Crystal  Symmetry  Case  Theory  Remark  Result
HfO2  Pca21  Ti on Hf's site, in its lowest form at each charge  r2SCAN  not checked against measurements  charge-state -1 relaxation volume, Fermi level pinned to the valence band edge -1.1 Å^3; relaxation volume for q = -1, EF at the CBM -2.9 Å^3
4H-SiC  -  complex of a Si vacancy and As at the Si position, at the lowest point of the migration energy curve  r2SCAN  a rival form or path lies close; not checked against measurements  charge-state -2 relaxation volume, Fermi level pinned to the valence band edge 5.7 Å^3; relaxation volume for q = -2, EF at the CBM 5.0 Å^3
α-Al₂O₃  R3̄c, #167  interstitial H, minimum-energy configuration at every charge state  HSE06  not checked against measurements  charge-state +1 relaxation volume, Fermi level pinned to the valence band edge 3.1 Å^3; relaxation volume for q = +1, EF at the CBM 11.3 Å^3; linear strain dependence of the formation energy under in-plane biaxial tension on (001), defect charge +1, Fermi level pinned at the valence band edge 21 meV/%; strain derivative of the defect formation energy for uniaxial stress along [100] (tensile strain positive), charge state +1, EF at the VBM, minimum over defect orientations -23 meV/%; upper limit over orientations of the formation energy vs. tensile strain slope, uniaxial stress along [100], charge +1, Fermi energy at the valence band edge 30 meV/%
wurtzite GaN  P63mc  interstitial H next to interstitial H, in its lowest form at each charge  HSE06  the pair may not be bound; not checked against measurements  charge-state +2 relaxation volume, Fermi level pinned to the valence band edge 12.4 Å^3; relaxation volume for q = +2, EF at the CBM 24.6 Å^3; linear strain dependence of the formation energy under in-plane biaxial tension on (001), defect charge +2, Fermi level pinned at the valence band edge -240 meV/%; strain derivative of the defect formation energy for uniaxial stress along [100] (tensile strain positive), charge state +2, EF at the VBM, minimum over defect orientations -97 meV/%; upper limit over orientations of the formation energy vs. tensile strain slope, uniaxial stress along [100], charge +2, Fermi energy at the valence band edge -74 meV/%
Si  P63/mmc  Pb on Si's site at the I3 (T2) stacking fault on (0001), charge 0  r2SCAN (VASP)  -  relaxation volume far from the fault 13.6 Å^3
ordered Hf₀.₅Zr₀.₅O₂  Pc, #7  Ag at the Hf position, ordered alloy, ground-state structure in each charge state  HSE06  not checked against measurements  charge-state -2 relaxation volume, Fermi level pinned to the valence band edge 6.4 Å^3; relaxation volume for q = -2, EF at the CBM 2.9 Å^3
wurtzite AlN  P6₃mc, #186  complex of a N vacancy and an Al vacancy, minimum-energy configuration at every charge state  HSE06  not checked against measurements  relaxation volume ΔV_rel of the 0 charge state 8.3 Å^3; dE_f/dε for biaxial strain in the (001) plane, tension positive, q = 0 -223 meV/%; strain derivative of the defect formation energy for uniaxial stress along [100] (tensile strain positive), charge state 0, minimum over defect orientations -97 meV/%; strain derivative of the defect formation energy for uniaxial stress along [100] (tensile strain positive), charge state 0, maximum over defect orientations -70 meV/%